Computed values

VCu3SeS3 (R3m); r²SCAN; mean on site force constant (Cu): 95 N/m; mean on site force constant (V): 354 N/m; mean on site force constant (Se): 154 N/m; mean on site force constant (S): 172 N/m
ZrPbO3 (Cm); r²SCAN; mean on site force constant (Pb): 95 N/m; mean on site force constant (Zr): 328 N/m; mean on site force constant (O): 156 N/m
Ho2Si2O7 (Pnma); r²SCAN; mean on site force constant (Ho): 229 N/m; mean on site force constant (Si): 754 N/m; mean on site force constant (O): 307 N/m
CaBaSi (P4/nmm); r²SCAN; mean on site force constant (Ba): 41 N/m; mean on site force constant (Ca): 72 N/m; mean on site force constant (Si): 63 N/m
3R-MoSeS; r2SCAN+rVV10; mean on site force constant (Mo): 382 N/m; mean on site force constant (Se): 198 N/m; mean on site force constant (S): 199 N/m
Be22Tc (Fd-3m); r²SCAN; mean on site force constant (Tc): 287 N/m; mean on site force constant (Be): 150 N/m
Co21W2B6 (Fm-3m); r²SCAN; mean on site force constant (W): 223 N/m; mean on site force constant (Co): 209 N/m; mean on site force constant (B): 187 N/m
W7Ta (Im-3m); r²SCAN; mean on site force constant (Ta): 329 N/m; mean on site force constant (W): 305 N/m